[r²SCAN] LaAuSn (space group P6_3mc): total magnetic moment per atom = 0.00 μB/atom